Dy2Fe14Al3 (R-3m) | DFT (r2SCAN) (remark: 4f moments left out) | magnetic moment 1.79 μB per atom
Ba3Mn2IrO9 (R-3m) | DFT (r2SCAN) | magnetic moment 0.00 μB per atom
UHfZr2N4 (R3m) | DFT (r2SCAN) (remark: the magnetic order is undecided) | magnetic moment 0.26 μB per atom
double perovskite Sr2NdBiO6 | DFT (r2SCAN) (remark: 4f moments left out) | magnetic moment 0.00 μB per atom